First-principles data

Q: What does r²SCAN give for a Ga atom (neighbours O at 1.82, 1.82, 1.85 and 1.95 Å; nearest metal In at 3.04 Å; 3.04 Å from the defect) at interstitial H (charge +1; as a hydroxyl; nearest metals In at 2.5 Å, In at 2.5 Å, In at 2.6 Å, In at 2.9 Å and Ga at 3.0 Å) in non-crystalline In-Ga oxide of metal composition In:Ga = 2:1 (remark: not checked against measurements; a learned potential made the glass; without the cell's charged background, about 0.2 eV higher per unit of positive charge; with the core hole its sign may differ)?
A: The Ga 1s binding energy shift in the initial-state approximation, relative to the Ga mean in the pristine film is -0.29 eV and the Ga 1s binding energy shift in the initial-state approximation, relative to the same atom without the defect is 0.21 eV.

Q: What does r²SCAN give for a Ga atom (bonded to 4 O; 3.27 Å from the defect) at an O vacancy holding one H (charge +1; as H on metal; the missing O was bonded to 3 Ga; nearest metals Ga at 1.8 Å, Ga at 2.1 Å, Ga at 2.4 Å, Ga at 3.2 Å and Ga at 3.5 Å) in a-Ga₂O₃ (remark: not checked against measurements; a learned potential made the glass; without the cell's charged background, about 0.2 eV higher per unit of positive charge; with the core hole its sign may differ)?
A: The Ga 1s binding energy shift in the initial-state approximation, relative to the Ga mean in the pristine film is 0.22 eV and the Ga 1s binding energy shift in the initial-state approximation, relative to the same atom without the defect is -0.01 eV.

Q: What does r²SCAN give for a Ga atom (bonded to 4 O; 3.96 Å from the defect) at an O vacancy with one H 3.4 Å away (charge -1; as H on metal; the missing O was bonded to 3 In and 1 Ga; the metals nearest to the vacant site are Ga at 1.5 Å, Zn at 1.9 Å, Ga at 2.2 Å, Zn at 3.2 Å and Ga at 3.3 Å) in a-InGaZnO₄ (remark: not checked against measurements; a learned potential made the glass; metals trap two of the electrons, and in HSE06 such forms are almost never as stable as charge +1; without the cell's charged background, about 0.2 eV higher per unit of positive charge; with the core hole its sign may differ)?
A: The Ga 1s binding energy shift in the initial-state approximation, relative to the Ga mean in the pristine film is -0.16 eV and the Ga 1s binding energy shift in the initial-state approximation, relative to the same atom without the defect is 0.03 eV.

Q: What does r²SCAN give for a Ga atom (bonded to 4 O; 3.55 Å from the defect) at interstitial H (charge +1; as a hydroxyl; nearest metals Zn at 2.2 Å, Zn at 2.4 Å, In at 2.6 Å, Zn at 2.6 Å and Ga at 2.9 Å) in amorphous In-Ga-Zn oxide (In:Ga:Zn = 1:3:2) (remark: not checked against measurements; a learned potential made the glass; without the cell's charged background, about 0.2 eV higher per unit of positive charge; with the core hole its sign may differ)?
A: The Ga 1s binding energy shift in the initial-state approximation, relative to the Ga mean in the pristine film is -0.08 eV and the Ga 1s binding energy shift in the initial-state approximation, relative to the same atom without the defect is 0.27 eV.

Task: estimate the r²SCAN result for a Ga atom (bonded to 4 O; 2.53 Å from the defect) at interstitial H (charge -1; as a hydroxyl; nearest metals Ga at 2.2 Å, Ga at 2.5 Å, Zn at 2.6 Å, Zn at 2.6 Å and Zn at 2.9 Å) in non-crystalline Ga-Zn oxide of metal composition Ga:Zn = 1:5 (remark: not checked against measurements; a learned potential made the glass; it may ionize in a larger cell; metals trap two of the electrons, and in HSE06 such forms are almost never as stable as charge +1; without the cell's charged background, about 0.2 eV higher per unit of positive charge; with the core hole its sign may differ).
Answer: Ga 1s binding energy shift in the initial-state approximation, relative to the Ga mean in the pristine film -0.22 eV and Ga 1s binding energy shift in the initial-state approximation, relative to the same atom without the defect -0.37 eV

Q: What does r²SCAN give for a Ga atom (bonded to 5 O; 3.99 Å from the defect) at an O vacancy holding one H (charge -1; as H on metal; the missing O was bonded to 2 Ga and 1 Zn; nearest metals Ga at 1.6 Å, Ga at 1.6 Å, Zn at 2.3 Å, Ga at 2.9 Å and Ga at 3.1 Å) in non-crystalline Ga-Zn oxide of metal composition Ga:Zn = 5:1 (remark: not checked against measurements; a learned potential made the glass; metals trap two of the electrons; without the cell's charged background, about 0.2 eV higher per unit of positive charge; with the core hole its sign may differ)?
A: The Ga 1s binding energy shift in the initial-state approximation, relative to the Ga mean in the pristine film is -0.25 eV and the Ga 1s binding energy shift in the initial-state approximation, relative to the same atom without the defect is -0.26 eV.

Task: estimate the r²SCAN result for a Ga atom (bonded to 4 O; 3.72 Å from the defect) at an O vacancy holding one H (charge +1; as H on metal; the missing O was bonded to 1 In and 2 Ga; nearest metals Ga at 1.9 Å, Ga at 1.9 Å, In at 2.4 Å, In at 3.4 Å and Ga at 3.5 Å) in non-crystalline In-Ga oxide of metal composition In:Ga = 1:1 (remark: not checked against measurements; a learned potential made the glass; without the cell's charged background, about 0.2 eV higher per unit of positive charge; with the core hole its sign may differ).
Answer: Ga 1s binding energy shift in the initial-state approximation, relative to the Ga mean in the pristine film -0.06 eV and Ga 1s binding energy shift in the initial-state approximation, relative to the same atom without the defect 0.04 eV

Q: What does r²SCAN give for a Ga atom (bonded to 3 O; to 4 O without the defect; 2.37 Å from the defect) at an O vacancy (charge 0; the missing O was bonded to 1 In and 2 Ga; nearest metals Ga at 1.6 Å, In at 1.9 Å, Ga at 2.4 Å, Zn at 2.8 Å and In at 3.6 Å) in amorphous In-Ga-Zn oxide (In:Ga:Zn = 1:2:1) (remark: not checked against measurements; a learned potential made the glass; with the core hole its sign may differ)?
A: The Ga 1s binding energy shift in the initial-state approximation, relative to the Ga mean in the pristine film is 0.84 eV and the Ga 1s binding energy shift in the initial-state approximation, relative to the same atom without the defect is 0.74 eV.

Q: What does r²SCAN give for a Ga atom (neighbours O at 1.82, 1.86, 1.89 and 1.94 Å; nearest metal In at 3.01 Å; 1.73 Å from the defect) at an O vacancy (charge +2; the missing O was bonded to 3 Ga; nearest metals Ga at 1.7 Å, Ga at 2.3 Å, Ga at 2.3 Å, Ga at 3.4 Å and Ga at 3.6 Å) in amorphous oxide with a metal composition of In:Ga:Zn = 1:4:1 (remark: not checked against measurements; a learned potential made the glass; without the cell's charged background, about 0.2 eV higher per unit of positive charge; with the core hole its sign may differ)?
A: The Ga 1s binding energy shift in the initial-state approximation, relative to the Ga mean in the pristine film is 0.41 eV and the Ga 1s binding energy shift in the initial-state approximation, relative to the same atom without the defect is 0.54 eV.

Q: What does r²SCAN give for a Ga atom (bonded to 5 O; 3.66 Å from the defect) at interstitial H (charge -1; as H on metal; nearest metals Ga at 1.6 Å, Ga at 2.0 Å, Ga at 2.5 Å, Ga at 3.1 Å and Zn at 3.4 Å) in amorphous Ga-Zn oxide (Ga:Zn = 2:1) (remark: not checked against measurements; a learned potential made the glass; usually not the lowest form at this charge; without the cell's charged background, about 0.2 eV higher per unit of positive charge; with the core hole its sign may differ)?
A: The Ga 1s binding energy shift in the initial-state approximation, relative to the Ga mean in the pristine film is 0.01 eV and the Ga 1s binding energy shift in the initial-state approximation, relative to the same atom without the defect is -0.06 eV.

Q: What does r²SCAN give for a Ga atom (bonded to 4 O; 3.74 Å from the defect) at interstitial H (charge -1; as H on metal; nearest metals Zn at 1.7 Å, Ga at 1.8 Å, Ga at 2.7 Å, Zn at 2.8 Å and Zn at 3.0 Å) in non-crystalline Ga-Zn oxide of metal composition Ga:Zn = 1:2 (remark: not checked against measurements; a learned potential made the glass; usually not the lowest form at this charge; includes a lasting rearrangement of the glass; without the cell's charged background, about 0.2 eV higher per unit of positive charge; with the core hole its sign may differ)?
A: The Ga 1s binding energy shift in the initial-state approximation, relative to the Ga mean in the pristine film is -0.09 eV and the Ga 1s binding energy shift in the initial-state approximation, relative to the same atom without the defect is -0.09 eV.

Task: estimate the r²SCAN result for a Ga atom (bonded to 4 O; 3.63 Å from the defect) at an O vacancy holding one H (charge +1; as H on metal; the missing O was bonded to 2 Ga; nearest metals Ga at 1.8 Å, Ga at 2.0 Å, Ga at 2.7 Å, In at 3.3 Å and In at 3.6 Å) in non-crystalline In-Ga oxide of metal composition In:Ga = 1:2 (remark: not checked against measurements; a learned potential made the glass; without the cell's charged background, about 0.2 eV higher per unit of positive charge; with the core hole its sign may differ).
Answer: Ga 1s binding energy shift in the initial-state approximation, relative to the Ga mean in the pristine film 0.47 eV and Ga 1s binding energy shift in the initial-state approximation, relative to the same atom without the defect 0.12 eV

Task: estimate the r²SCAN result for a Ga atom (bonded to 4 O; 3.05 Å from the defect) at interstitial H (charge +1; as a hydroxyl; nearest metals Zn at 2.3 Å, Zn at 2.3 Å, Ga at 2.4 Å, Zn at 2.5 Å and Ga at 3.0 Å) in amorphous Ga-Zn oxide (Ga:Zn = 1:1) (remark: not checked against measurements; a learned potential made the glass; without the cell's charged background, about 0.2 eV higher per unit of positive charge; with the core hole its sign may differ).
Answer: Ga 1s binding energy shift in the initial-state approximation, relative to the Ga mean in the pristine film 0.21 eV and Ga 1s binding energy shift in the initial-state approximation, relative to the same atom without the defect 0.10 eV

Task: estimate the r²SCAN result for a Ga atom (bonded to 4 O; 2.55 Å from the defect) at interstitial H (charge -1; as a hydroxyl; nearest metals Ga at 2.5 Å, In at 2.6 Å, In at 2.7 Å, Zn at 2.8 Å and In at 2.8 Å) in amorphous In-Ga-Zn oxide (In:Ga:Zn = 3:1:1) (remark: not checked against measurements; a learned potential made the glass; it may ionize in a larger cell; metals trap two of the electrons, and in HSE06 such forms are almost never as stable as charge +1; without the cell's charged background, about 0.2 eV higher per unit of positive charge; with the core hole its sign may differ).
Answer: Ga 1s binding energy shift in the initial-state approximation, relative to the Ga mean in the pristine film 0.05 eV and Ga 1s binding energy shift in the initial-state approximation, relative to the same atom without the defect -0.15 eV

Task: estimate the r²SCAN result for a Ga atom (bonded to 4 O and 1 H; to 4 O without the defect; 1.82 Å from the defect) at an O vacancy with two H 3.9 and 4.1 Å away (charge 0; as two H on metals; the missing O was bonded to 3 Ga; the metals nearest to the vacant site are Ga at 2.1 Å, Ga at 2.1 Å, Ga at 2.8 Å, Ga at 2.9 Å and Ga at 2.9 Å) in non-crystalline In-Ga oxide of metal composition In:Ga = 1:5 (remark: not checked against measurements; a learned potential made the glass; includes a lasting rearrangement of the glass; with the core hole its sign may differ).
Answer: Ga 1s binding energy shift in the initial-state approximation, relative to the Ga mean in the pristine film 0.09 eV and Ga 1s binding energy shift in the initial-state approximation, relative to the same atom without the defect -0.29 eV

Task: estimate the r²SCAN result for a Ga atom (bonded to 4 O; 3.52 Å from the defect) at an O vacancy (charge 0; the missing O was bonded to 2 Ga and 1 Zn; nearest metals Ga at 0.9 Å, Ga at 2.0 Å, Zn at 2.2 Å, Zn at 2.9 Å and Ga at 3.2 Å) in amorphous oxide with a metal composition of In:Ga:Zn = 2:3:1 (remark: not checked against measurements; a learned potential made the glass; includes a lasting rearrangement of the glass; with the core hole its sign may differ).
Answer: Ga 1s binding energy shift in the initial-state approximation, relative to the Ga mean in the pristine film 0.38 eV and Ga 1s binding energy shift in the initial-state approximation, relative to the same atom without the defect -0.15 eV

Task: estimate the r²SCAN result for a Ga atom (bonded to 4 O; 3.58 Å from the defect) at interstitial H (charge +1; as a hydroxyl; nearest metals Ga at 2.4 Å, Ga at 2.6 Å, Ga at 2.8 Å, In at 3.1 Å and Zn at 3.1 Å) in amorphous oxide with a metal composition of In:Ga:Zn = 2:1:1 (remark: not checked against measurements; a learned potential made the glass; without the cell's charged background, about 0.2 eV higher per unit of positive charge; with the core hole its sign may differ).
Answer: Ga 1s binding energy shift in the initial-state approximation, relative to the Ga mean in the pristine film 0.14 eV and Ga 1s binding energy shift in the initial-state approximation, relative to the same atom without the defect 0.04 eV

Q: What does r²SCAN give for a Ga atom (bonded to 4 O; 2.33 Å from the defect) at interstitial H (charge -1; as a hydroxyl; nearest metals Ga at 2.3 Å, Ga at 2.4 Å, In at 2.8 Å, In at 2.8 Å and Zn at 2.9 Å) in amorphous oxide with a metal composition of In:Ga:Zn = 1:1:2 (remark: not checked against measurements; a learned potential made the glass; it may ionize in a larger cell; metals trap two of the electrons, and in HSE06 such forms are almost never as stable as charge +1; includes a lasting rearrangement of the glass; without the cell's charged background, about 0.2 eV higher per unit of positive charge; with the core hole its sign may differ)?
A: The Ga 1s binding energy shift in the initial-state approximation, relative to the Ga mean in the pristine film is 0.03 eV and the Ga 1s binding energy shift in the initial-state approximation, relative to the same atom without the defect is 0.10 eV.

Task: estimate the r²SCAN result for a Ga atom (neighbours O at 1.85, 1.87, 1.99 and 2.26 Å; H at 1.57 Å; nearest metal Ga at 3.12 Å; 1.57 Å from the defect) at an O vacancy holding one H (charge -1; as H on metal; the missing O was bonded to 1 In, 2 Ga and 1 Zn; nearest metals Ga at 1.8 Å, Ga at 2.2 Å, In at 2.5 Å, Ga at 3.0 Å and Zn at 3.2 Å) in amorphous oxide with a metal composition of In:Ga:Zn = 3:2:1 (remark: not checked against measurements; a learned potential made the glass; it may ionize in a larger cell; metals trap two of the electrons, and in HSE06 such forms are almost never as stable as charge +1; includes a lasting rearrangement of the glass; without the cell's charged background, about 0.2 eV higher per unit of positive charge; with the core hole its sign may differ).
Answer: Ga 1s binding energy shift in the initial-state approximation, relative to the Ga mean in the pristine film 0.17 eV and Ga 1s binding energy shift in the initial-state approximation, relative to the same atom without the defect 0.10 eV

Task: estimate the r²SCAN result for a Ga atom (neighbours O at 1.81, 1.86, 1.89 and 1.89 Å; nearest metal Zn at 3.06 Å) in amorphous oxide with a metal composition of In:Ga:Zn = 2:1:3 (defect-free quenched configuration #6) (remark: not checked against measurements; a learned potential made the glass).
Answer: Ga 1s binding energy shift in the initial-state approximation, relative to the Ga mean in the pristine film 0.33 eV